With PBEsol on HSE06 geometries, we obtain for Be on Al's site next to Y on Al's site in wurtzite AlN (space group P63mc) (charge 0, spin 1/2, about C1 symmetry, nucleus: Al with 4 N at 1.85 to 1.92 Å, 1.92 Å from the atom with the most spin) a quadrupole coupling eQVzz/h of ²⁷Al of -5.22 MHz and a net spin on the atom (in its Voronoi cell) of -0.001 electrons.